Simulation summary

* hexagonal GaN, v_N-Be_Ga complex, charge +1, spin 1/2, about C3v symmetry, nucleus: Ga with 4 N at 1.94 to 1.97 Å, 5.26 Å from the atom with the most spin, mean of 3 alike: r²SCAN on HSE06 geometries (remark: this charge is never the stable one) nuclear quadrupole coupling constant (NQCC) of gallium-69 4.78 MHz, ∫(ρ↑ − ρ↓) dV over the atom's Voronoi cell 0.002 electrons
* beta-Ga2O3 (C2/m), Zn_Ga-Li_Ga complex, charge 0, spin 1/2, on the Ga site with 4 O at a mean 1.84 Å and the Ga site with 4 O at a mean 1.84 Å, about C1 symmetry, nucleus: Ga with 4 O at 1.83 to 1.86 Å, 3.2 Å from the atom with the most spin: r²SCAN on HSE06 geometries nuclear quadrupole coupling constant (NQCC) of gallium-69 -14.8 MHz, ∫(ρ↑ − ρ↓) dV over the atom's Voronoi cell -0.003 electrons